Ca<sub>16</sub>N<sub>8</sub>SF<sub>7</sub> in No. 2 | HSE06 | calculated energy gap 0.72 eV
AgRu(SO<sub>4</sub>)<sub>2</sub> in No. 12 | HSE06 | calculated energy gap 2.39 eV
ZrCuSn<sub>2</sub> in No. 129 | HSE06 | calculated energy gap 0.00 eV
SiS in No. 36 | HSE06 | calculated energy gap 0.96 eV
Y<sub>8</sub>Al<sub>7</sub>VO<sub>24</sub> in No. 2 | r²SCAN0 | calculated energy gap 4.55 eV
CuHg<sub>2</sub>GaS<sub>4</sub> in No. 31 | HSE06 | calculated energy gap 1.07 eV
Hf<sub>2</sub>SnN MAX phase | HSE06 | calculated energy gap 0.00 eV
LaAsO<sub>4</sub> in No. 88 | HSE06 | calculated energy gap 6.30 eV
NaInS2 in R-3m | evGW0 | calculated energy gap 3.42 eV [lab value: band gap 2.3 eV]
Sr<sub>7</sub>ZnMn<sub>4</sub>Sb<sub>4</sub>O<sub>24</sub> in No. 1 | HSE06 | calculated energy gap 2.33 eV
TlNdTe<sub>2</sub> in No. 166, start: r²SCAN | GW (G₀W₀@r²SCAN) (remark: 4f levels left out) | calculated energy gap 1.48 eV
Nb<sub>4</sub>NiGa in No. 124 | r2SCAN | calculated energy gap 0.00 eV